First-principles data

compound & symmetry & functional & result \\
\hline
B6MnO12Ra2 & R-3 & r²SCAN+U & mean Bader basin volume (Ra) 27.2 Å³; mean Bader basin volume (Mn) 10.3 Å³; mean Bader basin volume (B) 1.6 Å³; mean Bader basin volume (O) 15.3 Å³ \\
Sr2Au4Ge3Si & P-4m2 & r2SCAN meta-GGA & mean Bader basin volume (Sr) 18.6 Å³; mean Bader basin volume (Au) 25.1 Å³; mean Bader basin volume (Ge) 18.8 Å³; mean Bader basin volume (Si) 17.6 Å³ \\
Fe3Ni2O24P6Te & R3 & r²SCAN+U & mean Bader basin volume (Ni) 10.3 Å³; mean Bader basin volume (Fe) 7.5 Å³; mean Bader basin volume (P) 2.8 Å³; mean Bader basin volume (Te) 12.3 Å³; mean Bader basin volume (O) 15.0 Å³ \\
As2Ni7Sn & I4/mmm & r2SCAN meta-GGA & mean Bader basin volume (Ni) 11.9 Å³; mean Bader basin volume (Sn) 15.4 Å³; mean Bader basin volume (As) 15.2 Å³ \\
GeSi2Sr2 & C2/m & r2SCAN meta-GGA & mean Bader basin volume (Sr) 20.5 Å³; mean Bader basin volume (Ge) 28.7 Å³; mean Bader basin volume (Si) 29.9 Å³ \\
Hf4Ni4Si7 & I4/mmm & r2SCAN meta-GGA & mean Bader basin volume (Hf) 13.6 Å³; mean Bader basin volume (Ni) 12.1 Å³; mean Bader basin volume (Si) 15.1 Å³ \\
AgAl3Au4La2 & P-4m2 & r2SCAN meta-GGA & mean Bader basin volume (La) 22.6 Å³; mean Bader basin volume (Ag) 19.5 Å³; mean Bader basin volume (Au) 29.9 Å³; mean Bader basin volume (Al) 9.7 Å³ \\
Cl6CrNaSc & C2/c & r²SCAN+U+rVV10 & mean Bader basin volume (Na) 9.3 Å³; mean Bader basin volume (Sc) 9.6 Å³; mean Bader basin volume (Cr) 11.4 Å³; mean Bader basin volume (Cl) 30.6 Å³ \\
C10H12F6FeN4O6S2 & P-1 & r²SCAN+rVV10 & mean Bader basin volume (Fe) 9.1 Å³; mean Bader basin volume (C) 8.7 Å³; mean Bader basin volume (O) 17.3 Å³; mean Bader basin volume (N) 19.3 Å³; mean Bader basin volume (H) 5.9 Å³; mean Bader basin volume (S) 4.9 Å³ \\
ScVCo2Sb2 & Pmn21 & r2SCAN meta-GGA & mean Bader basin volume (Sc) 10.8 Å³; mean Bader basin volume (V) 11.4 Å³; mean Bader basin volume (Co) 15.4 Å³; mean Bader basin volume (Sb) 24.8 Å³ \\
ordered MgTe0.5Se0.5 & R3m & r²SCAN+rVV10 & mean Bader basin volume (Mg) 7.2 Å³; mean Bader basin volume (Te) 55.5 Å³; mean Bader basin volume (Se) 48.4 Å³ \\
Ba2Pt6AlP & R-3m & r2SCAN meta-GGA & mean Bader basin volume (Ba) 25.0 Å³; mean Bader basin volume (Pt) 23.6 Å³; mean Bader basin volume (Al) 6.0 Å³; mean Bader basin volume (P) 13.5 Å³ \\
BGa6Ni10 & P-31m & r2SCAN meta-GGA & mean Bader basin volume (Ni) 11.6 Å³; mean Bader basin volume (Ga) 11.9 Å³; mean Bader basin volume (B) 7.4 Å³ \\
GaLa2Ni2 & P4/mbm & r2SCAN meta-GGA & mean Bader basin volume (La) 22.1 Å³; mean Bader basin volume (Ni) 18.6 Å³; mean Bader basin volume (Ga) 24.4 Å³ \\
ordered Hf0.25Ti0.75 & Pmmn & r2SCAN meta-GGA & mean Bader basin volume (Hf) 25.3 Å³; mean Bader basin volume (Ti) 16.3 Å³ \\
C11H9ClN2 & P-1 & r²SCAN+rVV10 & mean Bader basin volume (C) 10.1 Å³; mean Bader basin volume (H) 6.1 Å³; mean Bader basin volume (N) 14.6 Å³; mean Bader basin volume (Cl) 29.6 Å³ \\
GaPZr4 & P4/mcc & r2SCAN meta-GGA & mean Bader basin volume (Zr) 18.5 Å³; mean Bader basin volume (Ga) 21.6 Å³; mean Bader basin volume (P) 20.4 Å³ \\
AsHNiSr & P4/nmm & r2SCAN meta-GGA & mean Bader basin volume (Sr) 18.4 Å³; mean Bader basin volume (Ni) 13.6 Å³; mean Bader basin volume (As) 24.9 Å³; mean Bader basin volume (H) 12.0 Å³ \\
Cr3O16P4Sb & Pm & r²SCAN+U & mean Bader basin volume (Cr) 8.2 Å³; mean Bader basin volume (Sb) 14.9 Å³; mean Bader basin volume (P) 2.8 Å³; mean Bader basin volume (O) 14.1 Å³ \\
HfNbO4 & P21/c & r2SCAN meta-GGA & mean Bader basin volume (Hf) 10.0 Å³; mean Bader basin volume (Nb) 10.6 Å³; mean Bader basin volume (O) 13.3 Å³ \\
ordered SrTe0.8Se0.2 & I4/mmm & r²SCAN+rVV10 & mean Bader basin volume (Sr) 20.5 Å³; mean Bader basin volume (Te) 52.3 Å³; mean Bader basin volume (Se) 46.2 Å³ \\
Rb3Mn2H9 & R-3c & r2SCAN meta-GGA & mean Bader basin volume (Rb) 29.1 Å³; mean Bader basin volume (Mn) 12.5 Å³; mean Bader basin volume (H) 12.6 Å³ \\
HgCr2S4 & Fd-3m & r2SCAN meta-GGA & mean Bader basin volume (Hg) 23.9 Å³; mean Bader basin volume (Cr) 9.9 Å³; mean Bader basin volume (S) 23.2 Å³ \\
AlMoV6 & Pm-3 & r2SCAN meta-GGA & mean Bader basin volume (V) 12.5 Å³; mean Bader basin volume (Mo) 20.3 Å³; mean Bader basin volume (Al) 14.8 Å³ \\